formula; space group; case; method; remark; VBM depth below vacuum [eV]
Ag2PbBr4; No. 12; (110) surface plane, 12.7 Å film; HISS; -; 7.45
GaBAs2; No. 156; (11-20) surface plane, 3.7 Å film; SCAN; -; 5.60
SrMg2As2; P-3m1; (10-11) surface, 10.1 Å film; PBEsol; -; 3.88
Y2GeCl2; No. 166; free-standing 2D crystal, 2 layers; r2SCAN; -; 4.39
Ga3TeSeS; -; sheet; PBEsol; doubtful; 5.20
CsLi2Sb; No. 59; (100) surface plane, 4.8 Å film; HSE06; -; 2.99
MgHN; Ama2; (110) surface, 5.3 Å film; HSE06; -; 5.13
Rb2CdZn2O4; No. 12; (110) surface plane, 13.1 Å film; HSE06; -; 4.66
KAuCl2; No. 194; (11-20) surface plane, 9.9 Å film; PBEsol; -; 6.09
CsAuF6; No. 166; (11-20) surface plane, 16.1 Å film; PBEsol; -; 8.72
K2NaIrH6; No. 225; (110) surface plane, 11.3 Å film; HSE06; -; 5.01
NaCuBrI; No. 156; (11-20) surface plane, 4.3 Å film; HSE06; -; 5.94